Calculated properties

LDA run on B2 RuSi finished: centroid of the occupied ruthenium d states = -3.62 eV
r²SCAN run on TaRu₁₆Si₁₅ (space group Fm3̄m) finished: centroid of the occupied ruthenium d states = -3.89 eV